Simulation summary

a C vacancy near the interface of SiO2 on the polar faces of 4H-SiC (1.3 Å into the 4H-SiC from interface 1, the Si face, (0001), of 4H-SiC against SiO2, at a site bonded to 4 Si, Fermi level at the VBM of 4H-SiC, against graphite) was studied in DFT-HSE06 (remark: one site in one model; includes a wider rearrangement of the stack; not checked against measurements), where its formation energy (charge 0) equals 4.57 eV.

Within HSE06 on r2SCAN geometries, an O atom (neighbours Zn at 2.01 Å (which has 5 O), Zn at 2.05 Å (4 O), In at 2.16 Å (5 O), In at 2.16 Å (4 O); 3.52 Å from the defect) at an O vacancy (charge +1; the missing O was bonded to 3 In and 1 Zn; nearest metals In at 1.9 Å, Zn at 2.2 Å, In at 2.5 Å, In at 2.8 Å and In at 2.9 Å) in amorphous InGaZnO4 of low density (5.53 g/cm³) (remark: not checked against measurements; a learned potential made the glass; this form is never the stable one in HSE06) is found to have an isotropic ¹⁷O hyperfine coupling of -92.0 MHz, a principal ¹⁷O hyperfine value (smallest in size) of -78.0 MHz, a principal ¹⁷O hyperfine value (middle in size) of -78.0 MHz and a principal ¹⁷O hyperfine value (largest in size) of -119 MHz.

Within HSE06-D3(BJ)//r2SCAN+rVV10 with a ωB97M-V cluster correction, the etch step Cl2(g) → Cl (on the site's neighbour Si) + Cl (on the site's own Si), with the surface's Si-Si (the named bond) parted (the first reaction of Cl2 near the Si-Si dimer bond of (*O)(*Si)(*SiCl)SiCl; O inserted in one of its back bonds) on Si(100)-2×1 with the dangling bond of every dimer atom saturated by one Cl (in-plane cell area of 1.18 nm²) (remark: r2SCAN+rVV10 missed its lab check on barriers; another bond may react more easily) is found to have an activation barrier (from the adsorbed state) of 1.02 eV, a transition-state energy (relative to the separated reactants) of 0.83 eV, a reverse barrier of 3.30 eV and an overall barrier (largest rise from any state to a later one) of 1.02 eV.

The reaction Ru(CO)3(tmm·H)* + H2 → Ru(CO)2(tmm·H)(H2)* + CO on β-Si3N4(0001) with 6.0 OH and 6.0 NH per nm², carrying the product of O-H* + Ru(tmm)(CO)3 → O-Ru(CO)3(tmm·H)* (supercell area of 1.50 nm²) was studied in rev-vdW-DF2//r2SCAN+rVV10 (remark: not checked against measurements; the slab has a lower form), where its reaction energy (from the separated reactants to the adsorbed products) equals 0.76 eV, its reaction energy (from the separated reactants to the separated products) equals 0.88 eV and its desorption energy of the gaseous product equals 0.13 eV.

a pair of neutral Be and Sb atoms in vacuum (zero of energy at infinitely separated atoms, lowest electronic state obtained) was studied in scalar-relativistic ωB97M-V (remark: not checked against measurements), where its interaction energy (0.4 Å apart) equals 833.0 eV, its interaction energy (0.45 Å apart) equals 619.7 eV, its interaction energy (0.5 Å apart) equals 472.7 eV, its interaction energy (0.6 Å apart) equals 280.6 eV, its interaction energy (0.7 Å apart) equals 168.9 eV and its interaction energy (0.8 Å apart) equals 104.4 eV.

Within optB88-vdW//rev-vdW-DF2, the ligand-dissociation step Ru(cyclo[CCH₂CH₂CHCHCH₂CH₂CH])(CH₂CHCH₂)₂* ⟶ Ru(CH₂CHCH₂)₂* + cyclo[CCH₂CH₂CHCHCH₂CH₂CH]* at the Ru(0001) surface (remark: this method puts whole depositions too far uphill) is found to have a reaction energy (each species adsorbed separately) of -0.50 eV.

An O atom (bonded to 1 In and 3 Zn; 3.01 Å from the defect) at an O vacancy holding one H (charge +1; as H on metal; the missing O was bonded to 1 In and 3 Zn; nearest metals Zn at 1.7 Å, In at 2.1 Å, Zn at 2.2 Å, Zn at 2.5 Å and Zn at 3.1 Å) in a-InZnO (In:Zn = 1:3) was studied in HSE06 on r2SCAN geometries (remark: such values missed their lab check; a learned potential made the glass), where its quadrupole coupling C_Q of ¹⁷O equals -1.98 MHz.

Within DFT-PBEsol, wurtzite-phase Al₀.₈₃Sc₀.₁₇N in which 2.08% vacancies on the cation sublattice are compensated by 2.08% vacancies on the nitrogen sublattice (zero pressure, one Al₃₉Sc₈N₄₇ SQS) is found to have a static permittivity perpendicular to c (at fixed strain) of 9.46 and a static permittivity along c (at fixed strain) of 12.29.